Computed values

## Na2LiNiH6 (space group Fm-3m)
PET-OMat-S (machine-learned potential) results
heat of formation: -0.2 eV atom⁻¹

## Zr3Ti3Sn2Pb (space group P-62m)
r2SCAN+SOC results
heat of formation: -0.4 eV atom⁻¹

## BaPt2As (space group I-42d)
DFT (PBEsol) results
heat of formation: -0.7 eV atom⁻¹

## Pb6Zn4Se2TeS7 (space group Pm)
PET-OMat-S (machine-learned potential) results
heat of formation: -0.5 eV atom⁻¹

## Co3Au3Sn2 (space group P-4m2)
MACE-MPA-0 (machine-learned potential) results
heat of formation: 0.1 eV atom⁻¹

## MnSn2TaO8 (space group Immm)
HSE06 hybrid DFT results
heat of formation: -2.1 eV atom⁻¹

## ordered Ta0.5Nb0.5PtSe3Te (space group P3m1)
HSE06 hybrid DFT results
remark: doubtful: it includes the strain energy of another functional's geometry
heat of formation: -0.6 eV atom⁻¹

## SrCd2F6 (space group C2/m)
PBEsol+D3(BJ) results
remark: doubtful: it includes the strain energy of another functional's geometry
heat of formation: -2.7 eV atom⁻¹

## Au4Sn2BiSb (space group Cccm)
DFT-LDA results
remark: doubtful: it includes the strain energy of another functional's geometry
heat of formation: 0.1 eV atom⁻¹

## Ti3PdPt2Si3 (space group P3m1)
DFT (PBEsol) results
heat of formation: -0.4 eV atom⁻¹

## MnCo3 (space group R-3m)
r2SCAN meta-GGA results
heat of formation: 0.0 eV atom⁻¹

## Cd2SnS2Te (space group P-3m1)
TPSS results
remark: doubtful: it includes the strain energy of another functional's geometry
heat of formation: -0.4 eV atom⁻¹

## ordered TiAuAl0.5In0.5 (space group P-4m2)
DFT-LDA results
heat of formation: -0.4 eV atom⁻¹

## Sn3Ge12Pb (space group P3m1)
r2SCAN meta-GGA results
heat of formation: 0.1 eV atom⁻¹

## ReSSe (space group Cm)
r2SCAN+D3(BJ) results
heat of formation: -0.3 eV atom⁻¹

## Sr4SnS5 (space group I4/m)
DFT (PBEsol) results
heat of formation: -1.8 eV atom⁻¹